First-principles data

Compound & Symmetry & Case & Functional & Remark & Result \\
\hline
sapphire (aluminum oxide) & - & Re substitutional on Al (Re$_{Al}$), charge +2, spin 1, about C1 symmetry, nucleus: O with 1 Re at 1.90 Å and 3 Al at 1.90 to 2.11 Å, 1.9 Å from the atom with the most spin & DD-PBE0 on HSE06 geometries & - & isotropic ¹⁷O hyperfine coupling a -1.32 MHz; axial ¹⁷O hyperfine coupling b (A∥ = a + 2b) -6.34 MHz; net spin on the atom (in its Voronoi cell) 0.086 electrons \\
2×2 adatom structure of clean Ge(111) & - & neutral In atom on Ge's site, 1.66 nm² supercell & HSE06-D3(BJ)//r2SCAN+rVV10 & r2SCAN+rVV10 missed its lab check; may include the trapping of the dopant's carrier & segregation energy from the sixth atomic layer to an adatom's place (negative if favourable) -0.91 eV; segregation energy from the sixth atomic layer to the top atomic layer (a site that bears an adatom) (negative if favourable) -0.64 eV; segregation energy from the sixth atomic layer to the top atomic layer (a threefold site) (negative if favourable) -0.08 eV; segregation energy from the sixth atomic layer to the second atomic layer (negative if favourable) -0.36 eV; segregation energy from the sixth atomic layer to the third atomic layer (negative if favourable) -0.16 eV \\
clean, 2×1-reconstructed (001) face of silicon & - & band of the wag of SiH2 bonded to C and Ge (mixed with the rock of CH3 bonded to Si; Si-C stretch of CH3 bonded to Si; one mode per cell) at the reacting site after the step SiH3CH3(g) → SiH2CH3* + H* (at neighbouring atoms of two dimers in one row (bare Si and bare Ge)), 2.4 nm² surface cell & PBEsol & the product may have lower forms & harmonic wavenumber 636 cm-1 \\
a-Si$_{3}$N$_{4}$ with 4.3 NH$_{2}$ sites/nm² and 4.3 NH sites/nm² & - & band of the antisymmetric Si-N stretch of N bonded to Hf and three Si (the lower in wavenumber of 2 such; one mode per cell) at the reacting site after the step N-H* + HfCl4 → N-HfCl3* + HCl, 1.2 nm² surface cell & r2SCAN+rVV10 & such values missed their lab check in r2SCAN+rVV10; one small patch, and a learned potential made the glass; the product may have lower forms & harmonic wavenumber 816 cm-1; harmonic wavenumber with D in place of H 831 cm-1 \\
polar orthorhombic (Pca21) Hf0.5Zr0.5O2 with Mg on 6.25% of the cation sites and Nb on 12.5% of the cation sites & - & stress-free, one quasi-random Hf13Zr13Nb4Mg2O64 cell, single domain, axis 1 the long one and 3 along the polarization as counted from fluorite & HSE06 & not checked against measurements & elastic constant C11 293 GPa; elastic constant C22 386 GPa; elastic constant C33 384 GPa; elastic constant C23 120 GPa; elastic constant C13 73 GPa; elastic constant C12 109 GPa \\
amorphous InGaZnO_x (In/Ga/Zn molar ratio 5/1/6) & - & Ga atom (with a share of the trapped electrons; neighbours O at 1.91, 1.93 and 1.98 Å; nearest metal Zn at 2.42 Å; 1.71 Å from the defect) at an O vacancy with one H 2.0 Å away (charge -1; as H on metal; the missing O was bonded to 1 In, 1 Ga and 1 Zn; the metals nearest to the vacant site are Zn at 1.6 Å, Ga at 1.7 Å, In at 2.3 Å, Zn at 3.4 Å and In at 3.4 Å) & LAK ΔSCF on r2SCAN geometries & not checked against measurements; a learned potential made the glass; it may ionize in a larger cell; metals trap two of the electrons, and in HSE06 such forms are almost never as stable as charge +1; without the cell's charged background, about 0.2 eV higher per unit of positive charge & core-level Ga 2p binding-energy shift (relative to its element's mean in the defect-free film) -0.91 eV \\
zinc-blende Ge$_{0.5}$Si$_{0.5}$ & F-43m & Mg substitutional on Si (Mg$_{Si}$), ordered model, q = -2 & r2SCAN + T-matrix & not checked against measurements; the change in the bonds probably reaches beyond the atoms calculated; the real, disordered material conducts heat much less well & lowest resonant phonon-scattering frequency (sharp or broad, from the scattering phase shifts) 2.4 THz \\
a-SiO$_{2}$ terminated by OH at an areal density of 4.1 nm⁻² & - & band of the antisymmetric Si-O stretch of O bonded to two Si (mixed with the O-C stretch of CH3 bonded to O; one mode per cell) at the reacting site after the step O-H* + SiPh(OMe)3 → O-SiPh(OMe)2* + MeOH, 1.5 nm² surface cell & r2SCAN+rVV10 & one small patch, and a learned potential made the glass; the product may have lower forms & mean length of the stretching bonds 1.639 Å; Cartesian force constant between the bond's two atoms (along the bond) 22.9 eV/Å²; share of the named motion in the band 63 % \\
Hf$_{0.5}$Zr$_{0.5}$O$_{2}$ with the monoclinic P21/c structure, Tm acceptors on 12.5% of the cation sublattice, O-site vacancies (3.12%) providing charge compensation & - & fully relaxed, single Hf$_{14}$Zr$_{14}$Tm$_{4}$O$_{62}$ SQS & r2SCAN+rVV10 & - & effective coordination number of O 3.4; mean bond length of O 2.139 Å \\
Ni2Al3 & P-3m1 & Cu migration by the vacancy mechanism, on Ni's site, paired with a vacancy of Ni & optB86b-vdW on r2SCAN geometries & not checked against measurements & solute-vacancy binding energy (positive if they attract) 0.05 eV \\
polar orthorhombic (Pca21) Hf0.5Zr0.5O2 with Y on 6.25% of the cation sites and Ta on 6.25% of the cation sites & - & (001) film at -2% biaxial strain, one quasi-random Hf14Zr14Y2Ta2O64 cell, lowest unconstrained path found for polarization reversal in 32 formula units & PBEsol & not checked against measurements; the path passes a structure below both polar states & switching barrier 30.8 meV per formula unit \\
ferroelectric o-phase (Pca21) HfO$_{2}$ (001) layer between two grounded Ti-terminated TiN (111) contacts & - & 8 cation planes thick, rock-salt TiN strained to fit the film, abrupt single-domain model, polarization counted from cubic fluorite, with 1/2 F added for each outermost cation at its top interface, at the bottom electrode & r2SCAN+rVV10 & this method missed its lab check; includes any change in the interface's bonding & change in the electron barrier on polarization switching (pointing away from the electrode minus toward it) -0.18 eV; effective screening length -0.016 Å \\
an extra Sr atom in amorphous Si2N2O & - & Fermi level at mid-gap & DD-PBE0 on r2SCAN geometries & not checked against measurements; a learned potential made the glass; no lower charge was tried; the guest binds to a flaw of the glass in some cells & most stable charge state 2 e \\
amorphous SiO2 between TiN(001) electrodes with 1.7 more O per nm² & - & O on N's site (4.2 Å into the electrode from the electrode's outer plane; nearest its centre are O at 0.0 Å, Ti at 2.2 Å and Ti at 2.2 Å) in a stack & PBEsol on r2SCAN geometries & atoms' shifts narrowly missed their lab check; one small model of the interface & initial-state Ti 2p binding-energy shift caused by the defect (mean over 4 atoms 2.2 Å from the defect's centre, the lower in value of 2 sorts there) 0.07 eV; initial-state Ti 2p binding-energy shift caused by the defect (one atom 2.2 Å from the defect's centre, the higher in value of 2 sorts there) 0.13 eV; initial-state Ti 2p binding-energy shift caused by the defect (one atom 2.3 Å from the defect's centre) -0.04 eV; initial-state N 1s binding-energy shift caused by the defect (mean over 10 atoms 3.0 Å from the defect's centre) 0.04 eV \\
SiH$_{3}$CH$_{3}$* → SiH$_{2}$CH$_{3}$* + H* on Mo$_{3}$Si(110), Si-terminated, 7.4 CH$_{3}$ nm⁻² precoverage & - & supercell area of 1.35 nm² & harmonic transition-state theory on optB88-vdW//rev-vdW-DF2 & the same calculation in rev-vdW-DF2 missed its lab check on clean surfaces' barriers; the layer rearranges into a higher form than its reference, and a lower one may exist; the layer has a lower arrangement that the search missed & log10 of the forward rate constant in s⁻¹ (200 °C) 10.8; log10 of the forward rate constant in s⁻¹ (300 °C) 11.2; log10 of the forward rate constant in s⁻¹ (400 °C) 11.5 \\
a shorted capacitor of tetragonal (P4mm) BaTiO3 (001) between Al(001) electrodes & - & 17 cation planes thick, ending in BaO, fcc Al strained to fit the film, started as one domain, polarity named as it started, planes counted from the interface that the polarization points away from & r2SCAN+rVV10 & not checked against measurements; the film split into two opposed domains, so its polarization and field are only means; an electrode reconstructed & density of states at the Fermi level in cation plane 1 0.010 per eV per cation; density of states at the Fermi level in cation plane 2 0.60 per eV per cation; density of states at the Fermi level in cation plane 3 0.0067 per eV per cation; density of states at the Fermi level in cation plane 4 0.50 per eV per cation; density of states at the Fermi level in cation plane 5 0.0064 per eV per cation; density of states at the Fermi level in cation plane 6 0.53 per eV per cation \\
a-InGaZnO$_{4}$ terminated by OH at an areal density of 6.9 nm⁻² & - & band of the bend of OH bonded to Ga and In (the higher in wavenumber of 2 such; one mode per cell) at the reacting site before the step O-SiH3* + H2O → O-SiH2(OH)* + H2 (earlier: SiH3(NiPr2) binds at O-H and loses NiPr2 as HNiPr2), 1.2 nm² surface cell & PBEsol & not checked against measurements; one small patch, and a learned potential made the glass & infrared intensity (per cell, field normal to the surface) 4.2 km/mol \\
N_O defect in a-Ga-Zn-O (Ga/Zn = 5/1) & - & O site, pre-defect bonds 1.81/1.92 Å to Ga and 2.02 Å to Zn, E$_{F}$ = E$_{C}$, vs. ½N$_{2}$ and ½O$_{2}$ & DD-PBE0 & a learned potential made the glass; not checked against measurements, and a related check on crystals missed; a single hole may be bound too weakly; one site in one model & formation energy (charge 0) 4.49 eV \\
BN & F-43m & interstitial Mo, neutral & HSE06 & from a small supercell, whose images affect the defect strongly & distance from Mo to N (the nearest N) 2.02 Å; stretching force constant between Mo and N (the nearest N) 21.2 eV/Å²; distance from Mo to N (the 2nd to 3rd nearest N) 2.03 Å; stretching force constant between Mo and N (the 2nd to 3rd nearest N) 20.1 eV/Å²; distance from Mo to N (the 4th to 6th nearest N) 2.05 Å; stretching force constant between Mo and N (the 4th to 6th nearest N) 20.1 eV/Å² \\
V_O defect in amorphous In-Si-Zn oxide, In/Si/Zn = 3/1/2 & - & 19 electron-trapping sites sampled, Fermi level at the CBM & HSE06 (relaxed in HSE06) & a learned potential made the glass; not checked against measurements & share of sites whose stable charge is +2 58 %; share of sites whose stable charge is 0 42 % \\
amorphous InGaZnO_x (In/Ga/Zn molar ratio 1/1/2) & - & O atom (bonded to 2 In and 2 Zn; to 2 In and 1 Zn without the defect; 3.08 Å from the defect) at an O vacancy (charge 0; the missing O was bonded to 1 In, 1 Ga and 2 Zn; nearest metals Ga at 1.6 Å, In at 1.6 Å, Zn at 2.7 Å, Zn at 2.9 Å and Ga at 3.1 Å) & r2SCAN & such values missed their lab check; a learned potential made the glass & quadrupole coupling C_Q of ¹⁷O -2.94 MHz; field-gradient asymmetry η 0.50 \\
reaction RuCp2* → Ru(Cp)* + (Cp)* on Al-terminated RuAl(100) precovered with 16.1 H per nm² & - & supercell area of 1.61 nm² & RPBE//rev-vdW-DF2 & any barrier to entering the layer is left out; the saddle is mainly another motion than the bond's breaking & energy of the transition state relative to the gas-phase reactant 1.08 eV \\
a parallel bilayer of H-WTe2 on ZrS2 in AbC CaC stacking & - & sites lettered from the bottom, anions in capitals, strained to a common lattice & LDA & not checked against measurements; rough, as the gap is nearly or fully closed & energy relative to AbC AbA stacking 98.79 meV per unit cell; interlayer spacing between the facing atomic planes 3.662 Å; electrostatic potential step (vacuum above minus below) 645.7 mV \\
bilayer of WSiGeN4 (N-Ge-N-W-N-Si-N from the bottom) on WSi2N4 sliding from AbBcBbA BaAcAaB to AbBcBbA CbBaBbC stacking & - & stacking notation starts at the bottom, capitals mark anions, common in-plane lattice imposed on the layers & r2SCAN+rVV10 & not checked against measurements & lattice constant 2.919 Å; biaxial strain of the WSi2N4 layer 0.82 %; biaxial strain of the WSiGeN4 (N-Ge-N-W-N-Si-N from the bottom) layer -0.88 %; magnitude of the electrostatic potential step across a lone WSiGeN4 layer on this lattice 0.553 V; change in the electrostatic potential step (vacuum above minus below) -84.4 mV; switchable 2D polarization (half the magnitude of the change in the vertical dipole per area) 0.373 pC/m \\
entrance-channel complex for gas-phase formation of Ta(GeH$_{2}$I)I$_{4}$ from TaI$_{5}$ and GeH$_{2}$ by insertion & - & S = 0 & PW6B95-D3(BJ)//ωB97X-D3(BJ) & not checked against measurements & enthalpy at 298 K relative to the separated reactants -145.6 kJ/mol \\
wurtzite AlN & P63mc & Ti on Al's site next to Zn on Al's site, charge -1, spin 1/2, about Cs symmetry, nucleus: Al with 4 N at 1.85 to 1.90 Å, 3.19 Å from the atom with the most spin, mean of 2 alike & PBEsol on HSE06 geometries & - & net spin on the atom (in its Voronoi cell) 0.007 electrons \\
monoclinic HfO2(010) between Mo(110) electrodes with 5.6 more O per nm² & - & Hf atom (bonded to 7 O at 1.98 to 2.31 Å; bonded to the added O; 2.7 Å into the monoclinic HfO2(010) from the electrode's outer plane) at interstitial O (1.5 Å outside the electrode's outer plane) in a stack & PBEsol ΔSCF on r2SCAN geometries & atoms' shifts narrowly missed their lab check; one small model of the interface; without the defect, a final state screened by an electron from the metal, up to 1 eV under the poorly screened one; a final state screened by an electron from the metal, up to 1 eV under the poorly screened one; the frozen core made Hf's shifts 21% too large in test molecules & core-level Hf 4f binding-energy shift (relative to the same atom without the defect) -0.05 eV; initial-state part of the Hf 4f shift (relative to the same atom without the defect) -0.30 eV; final-state (screening) part of the Hf 4f shift (relative to the same atom without the defect) 0.25 eV \\
Ru(acac)3* ⟶ Ru(acac)2* + acac* over Ru(10-15) at a precoverage of 5.9 CO nm⁻² & - & 1.69 nm² cell, acac: acetylacetonate & optB88-vdW//rev-vdW-DF2 & the same calculation in rev-vdW-DF2 missed its lab check on clean surfaces' barriers; any barrier to entering the layer is left out & energy of the transition state relative to the gas-phase reactant -3.89 eV \\
amorphous In-Ga oxide (In:Ga = 1:5) & - & O atom (of a hydroxyl; neighbours Ga at 1.88 Å (which has 5 O), Ga at 1.95 Å (4 O); H at 0.993 Å; 0.99 Å from the defect) at an O vacancy with two H 4.0 and 5.8 Å away (charge +2; as one H on metal and a hydroxyl; the missing O was bonded to 3 Ga; the metals nearest to the vacant site are Ga at 2.1 Å, Ga at 2.2 Å, Ga at 2.6 Å, Ga at 2.8 Å and Ga at 3.0 Å) & HSE06 ΔSCF on r2SCAN geometries & a learned potential made the glass; includes a lasting rearrangement of the glass; without the cell's charged background, about 0.2 eV higher per unit of positive charge & core-level O 1s binding-energy shift (relative to its element's mean in the defect-free film) 0.96 eV \\
Si$_{2}$H$_{6}$ on (010)-oriented NiSi with a mixed Ni/Si terminating layer (crystal axes chosen so that b < a < c) & - & - & rev-vdW-DF2 & this method missed its lab check; an adsorbate has partly split & adsorption energy (negative if bound) -1.56 eV; formation energy (against SiH4(g) and H2(g)) -1.45 eV \\
RhCl(PF₃)₂(ads) → Rh(PF₃)₂(ads) + Cl(ads) on the Rh(100) surface & - & - & harmonic transition-state theory on optB88-vdW//rev-vdW-DF2 & the same calculation in rev-vdW-DF2 missed its lab check on barriers; it probably has a faster way to split & log10 of the reaction probability per collision from the gas (300 °C) 0.0 \\
trigonal lithium niobate & - & Ir substitutional on Li (Ir$_{Li}$) & HSE06 & - & distance from the Ir atom to its nearest neighbour, O (charge +6) 1.80 Å; displacement of the Ir atom from the lattice site (charge +6) 0.22 Å; distance from the Ir atom to its nearest neighbour, O (charge +5) 1.88 Å; displacement of the Ir atom from the lattice site (charge +5) 0.22 Å; distance from the Ir atom to its nearest neighbour, O (charge +4) 1.87 Å; displacement of the Ir atom from the lattice site (charge +4) 0.23 Å \\